First-principles data

Crystal & Space group & Case & Theory & Remark & Result \\
\hline
amorphous InGaZnO$_4$ surface with OH at an areal density of 6.9 nm⁻² & - & intact adsorbed aniline, adsorbate coverage of 0.86 per nm² & r2SCAN on r2SCAN+rVV10 geometries & one small patch, and a learned potential made the glass; the surface is metastable, as it has a lower form & shift of the vacuum level by the adsorbate (relative to the adsorbate-free surface) -0.52 eV \\
monoclinic HfO$_2$ & No. 14 & Co-on-Hf substitution, charge -1, spin 2, about C1 symmetry, nucleus: O with 1 Co at 2.02 Å and 2 Hf at 2.02 to 2.03 Å, 2.02 Å from the atom with the most spin & r2SCAN on HSE06 geometries & - & quadrupole coupling eQVzz/h of ¹⁷O -1.86 MHz; net spin on the atom (in its Voronoi cell) 0.154 electrons \\
N diffusion along the (11-21)[1-100] symmetric tilt grain boundary in hcp Ru & - & - & DFT-PBEsol & the same calculation in r2SCAN missed its lab check & segregation energy from its most stable site in bulk Ru (negative if bound) -0.53 eV \\
alpha-quartz SiO$_2$ & - & As-on-Si substitution paired with a F-on-O substitution, charge -1, spin 1/2, about C1 symmetry, nucleus: O with 1 Si at 1.58 Å and 1 As at 2.04 Å, 2.04 Å from the atom with the most spin & DD-PBE0 on HSE06 geometries & this charge is never the stable one & isotropic ¹⁷O hyperfine coupling a -35.6 MHz; axial ¹⁷O hyperfine coupling b (A∥ = a + 2b) -10.5 MHz; net spin on the atom (in its Voronoi cell) 0.068 electrons \\
gaseous GeH4 & - & name: germane & binary-encounter-Bethe (BEB) theory on Hartree-Fock orbitals with an ωB97M-V threshold & not checked against measurements & electron energy at the peak of the ionization cross section 58 eV \\
gas-phase dissociative electron attachment e⁻ + Al(EtCp)Me2 → Al(EtCp)Me⁻ (rearranged) + CH3 & - & - & ωB97M-V//ωB97X-D3(BJ) & not checked against measurements & thermochemical threshold energy at 0 K 2.29 eV \\
cyclo[CH(CH2CH3)CH2CH2CH2CH2] adsorbed on Ir(111) & - & - & optB88-vdW//rev-vdW-DF2 & the same calculation in rev-vdW-DF2 missed its lab check on binding energies & harmonic free energy of adsorption at 10 Pa (200 °C) 0.25 eV; harmonic free energy of adsorption at 10 Pa (300 °C) 0.52 eV; harmonic free energy of adsorption at 10 Pa (400 °C) 0.78 eV \\